Computed values

At the r2SCAN meta-GGA level, MoReS2Te2 [Imm2] (-0.8% biaxial strain in the (001) plane) shows a largest Te–ligand distance in the first coordination shell of 2.895 Å and a strain perpendicular to the (001) plane of 0.838 %.

According to r2SCAN+D3(BJ), Zr<sub>2</sub>HfSTe<sub>5</sub> [Cm, monoclinic] (-1% equibiaxial strain in (001)) has a largest Te–ligand distance in the first coordination shell of 2.927 Å and a strain perpendicular to the (001) plane of 0.662 %.

At the r2SCAN meta-GGA level, AgTeS2 [Pmn21] (-1% biaxial strain in the (010) plane) shows a largest Te–ligand distance in the first coordination shell of 2.378 Å and a strain perpendicular to the (010) plane of 0.501 %.

According to r2SCAN meta-GGA, Ag<sub>3</sub>TeSe<sub>4</sub> [Cmmm, orthorhombic] (-0.5% axial strain in the [001] direction) has a largest Te–ligand distance in the first coordination shell of 2.807 Å.

According to r2SCAN meta-GGA, CuPtPTe<sub>2</sub> [Cmc2<sub>1</sub>, orthorhombic] (+1% equibiaxial strain in (100)) has a largest Te–ligand distance in the first coordination shell of 2.735 Å and a strain perpendicular to the (100) plane of -0.867 %.

According to r2SCAN+rVV10, MoSeTe [Cm] (-1% biaxial strain in the (100) plane) has a largest Te–ligand distance in the first coordination shell of 2.716 Å and a strain perpendicular to the (100) plane of 0.539 %.

At the rVV10 level, C12H10P2Te2 [P1] (at 4 GPa) shows a largest Te–ligand distance in the first coordination shell of 2.134 Å and a ΔV/V of -16.53 %.

At the r2SCAN meta-GGA level, La<sub>4</sub>GeAsTe<sub>2</sub> [P2/m, monoclinic] (-1% equibiaxial strain in (010)) shows a largest Te–ligand distance in the first coordination shell of 3.302 Å and a strain perpendicular to the (010) plane of 0.719 %.